Computed values

Calculations on Na substituting for Ca in CaSO4 in P6422 (1 in 6) with GGA-PBEsol yield a net spin magnetization integrated over the cell of 0.979 Bohr magnetons and a maximum local spin moment of 0.059 Bohr magnetons.
With DFT-LDA, we obtain for a N atom occupying a C lattice site in Al2CO in P-4m2, tetragonal (substituted fraction x = 1/8) (remark: doubtful) a net spin magnetization integrated over the cell of 0.332 Bohr magnetons and a maximum local spin moment of 0.004 Bohr magnetons.
Calculations on C substituting for O (5-fold site) in YAlO3 in Pnma (1 in 24) with MS-B86bl yield a net spin magnetization integrated over the cell of 1.998 Bohr magnetons and a maximum local spin moment of 0.735 Bohr magnetons.
With GGA-PBEsol, we obtain for Ag substituting for Sn in Sr3Sn2O7 in Cmcm (1 in 8) a net spin magnetization integrated over the cell of 1 Bohr magnetons and a maximum local spin moment of 0.315 Bohr magnetons.
Calculations on a Cu atom occupying a Mn lattice site in Cs2MnSnTe4 in P-1, triclinic (substituted fraction x = 1/4) with r2SCAN meta-GGA yield a net spin magnetization integrated over the cell of 16 Bohr magnetons and a maximum local spin moment of 4.506 Bohr magnetons.
Calculations on a neutral O-site vacancy (site 1 of 2) in HCrO2 in Cc, monoclinic (32-atom supercell) with r²SCAN+rVV10 yield a net spin magnetization integrated over the cell of 0.000 Bohr magnetons and a maximum local spin moment of 2.515 Bohr magnetons.
With r2SCAN meta-GGA, we obtain for a neutral Hf-site vacancy (site 1 of 2) in Hf3ZrO8 in I-42m, tetragonal (24-atom supercell) a net spin magnetization integrated over the cell of 4 Bohr magnetons and a maximum local spin moment of 0.744 Bohr magnetons.
Calculations on a N atom occupying a C lattice site (3-fold site) in ZnC4H4O4 in C2, monoclinic (substituted fraction x = 1/16) with DFT-LDA yield a net spin magnetization integrated over the cell of 1 Bohr magnetons and a maximum local spin moment of 0.369 Bohr magnetons.
With HSE06 hybrid DFT, we obtain for a Fe atom occupying a Co lattice site in Ba2CoAgN in P4/mmm, tetragonal (substituted fraction x = 1/6) (remark: doubtful) a net spin magnetization integrated over the cell of 3.351 Bohr magnetons and a maximum local spin moment of 2.841 Bohr magnetons.
Calculations on a Fe atom occupying a Mn lattice site in Ruddlesden-Popper Sr3Mn2O7 (substituted fraction x = 1/8) with r2SCAN meta-GGA (remark: not the ground state) yield a net spin magnetization integrated over the cell of 25 Bohr magnetons and a maximum local spin moment of 3.106 Bohr magnetons.
Calculations on a Se atom occupying a Br lattice site (4-fold site) in CsBr3 in Pnma, orthorhombic (substituted fraction x = 1/24) with GGA-PBEsol yield a net spin magnetization integrated over the cell of 1 Bohr magnetons and a maximum local spin moment of 0.312 Bohr magnetons.
With GGA-PBEsol, we obtain for a neutral H interstitial defect in α-K3NiO2 (24-atom supercell) (remark: doubtful: the moment doesn't fit the electron count, so bands are partly filled on this k-mesh) a net spin magnetization integrated over the cell of 4.875 Bohr magnetons and a maximum local spin moment of 0.844 Bohr magnetons.
With BEEF-vdW, we obtain for a Pt atom occupying a Ta lattice site in M-type GdTaO4 in C2/c, monoclinic (substituted fraction x = 1/4) a net spin magnetization integrated over the cell of 29 Bohr magnetons and a maximum local spin moment of 6.774 Bohr magnetons.
With WC, we obtain for a Ba atom occupying a Rb lattice site in Rb2KVOF5 in I4mm, tetragonal (substituted fraction x = 1/6) a net spin magnetization integrated over the cell of 4 Bohr magnetons and a maximum local spin moment of 0.977 Bohr magnetons.
With r2SCAN meta-GGA, we obtain for neutral Ru on the As site in RuAsP in P2/m, monoclinic (24-atom supercell) a net spin magnetization integrated over the cell of 1.056 Bohr magnetons and a maximum local spin moment of 0.802 Bohr magnetons.
With HSE06 hybrid DFT, we obtain for Sn substituting for I (site 1 of 2) in RbAuI4O12 in C2 (1 in 8) (remark: doubtful) a net spin magnetization integrated over the cell of 0.000 Bohr magnetons and a maximum local spin moment of 0.000 Bohr magnetons.
With GGA-PBEsol, we obtain for a Sn atom occupying a Sb lattice site in Na2ScSbSe4 in P2/m, monoclinic (substituted fraction x = 1/4) (remark: doubtful) a net spin magnetization integrated over the cell of 0.190 Bohr magnetons and a maximum local spin moment of 0.033 Bohr magnetons.
With SCAN, we obtain for neutral interstitial Ba in KBaSb in P31m, trigonal (27-atom supercell) (remark: doubtful: the moment doesn't fit the electron count, so bands are partly filled on this k-mesh) a net spin magnetization integrated over the cell of 1.766 Bohr magnetons and a maximum local spin moment of 0.099 Bohr magnetons.
Calculations on a Sn atom occupying a vanadium lattice site (site 1 of 2) in MgV2ZrO6 in R3, rhombohedral (substituted fraction x = 1/8) with r2SCAN meta-GGA yield a net spin magnetization integrated over the cell of 15 Bohr magnetons and a maximum local spin moment of 1.920 Bohr magnetons.
Calculations on an As atom occupying a S lattice site (site 5 of 6) in HfZrPtS6 in P3m1, trigonal (substituted fraction x = 1/24) with r²SCAN+rVV10 yield a net spin magnetization integrated over the cell of 1 Bohr magnetons and a maximum local spin moment of 0.211 Bohr magnetons.
With LAK, we obtain for a neutral P vacancy (site 3 of 4) in In5NP4 in Cm (30-atom cell) (remark: doubtful: the moment doesn't fit the electron count, so bands are partly filled on this k-mesh) a net spin magnetization integrated over the cell of 0.556 Bohr magnetons and a maximum local spin moment of 0.084 Bohr magnetons.
Calculations on As substituting for O in rhombohedral BiFeO3 in R3c (1 in 18) with vdW-DF-cx yield a net spin magnetization integrated over the cell of 1 Bohr magnetons and a maximum local spin moment of 3.605 Bohr magnetons.
Calculations on a neutral Cr-site vacancy (site 2 of 2) in Ba3Cr2S6 in R-3c, rhombohedral (44-atom supercell) with r²SCAN+rVV10 (remark: not the ground state) yield a net spin magnetization integrated over the cell of 18 Bohr magnetons and a maximum local spin moment of 2.877 Bohr magnetons.
Calculations on a Cr atom occupying a Cu lattice site in L1₁-ordered PtCu (substituted fraction x = 1/16) with r2SCAN meta-GGA (remark: doubtful) yield a net spin magnetization integrated over the cell of 3.844 Bohr magnetons.
With OFR2, we obtain for a neutral Sc vacancy in Sc2InGa2N5 in R-3m (40-atom cell) (remark: doubtful: the moment doesn't fit the electron count, so bands are partly filled on this k-mesh) a net spin magnetization integrated over the cell of 1.935 Bohr magnetons and a maximum local spin moment of 0.164 Bohr magnetons.
Calculations on a neutral Ba-site vacancy in Ba6HfO8 in Fm-3m, cubic (30-atom supercell) with GGA-PBEsol (remark: doubtful: the moment doesn't fit the electron count, so bands are partly filled on this k-mesh) yield a net spin magnetization integrated over the cell of 1.732 Bohr magnetons and a maximum local spin moment of 0.219 Bohr magnetons.
With TASK, we obtain for neutral N on the S site in NiC2N2S2 in C2/m, monoclinic (42-atom supercell) a net spin magnetization integrated over the cell of 10.99 Bohr magnetons and a maximum local spin moment of 1.500 Bohr magnetons.
With r2SCAN meta-GGA, we obtain for a Mo atom occupying an Al lattice site in B20 PtAl (substituted fraction x = 1/16) (remark: doubtful) a net spin magnetization integrated over the cell of 1.701 Bohr magnetons.
With HSE06 hybrid DFT, we obtain for a Cl atom occupying a S lattice site in UOS in P4/nmm, tetragonal (substituted fraction x = 1/8) a net spin magnetization integrated over the cell of 16.87 Bohr magnetons and a maximum local spin moment of 1.752 Bohr magnetons.
With HISS, we obtain for a Mn atom occupying a Ti lattice site (site 1 of 2) in ZrTi2N3 in P-3m1, trigonal (dopant: Mn, 8.33%) a net spin magnetization integrated over the cell of 3.719 Bohr magnetons and a maximum local spin moment of 4.027 Bohr magnetons.
With GGA-PBEsol, we obtain for a neutral H interstitial in Cs2BeO2 in C2/m (30-atom cell) (remark: doubtful) a net spin magnetization integrated over the cell of 0.185 Bohr magnetons and a maximum local spin moment of 0.005 Bohr magnetons.
With GGA-PBEsol, we obtain for an Ir atom occupying a Ge lattice site in GeS2 in I-42d, tetragonal (dopant: Ir, 6.25%) a net spin magnetization integrated over the cell of 1 Bohr magnetons and a maximum local spin moment of 0.326 Bohr magnetons.